## tetragonal CdBa$_2$H$_6$ (No. 139), neutral cadmium-on-barium antisite defect (Cd$_{\mathrm{Ba}}$), 36-atom cell, from the pure elements
mBEEF results
remark: doubtful: it includes the strain energy of another functional's geometry
formation enthalpy: 2.8 eV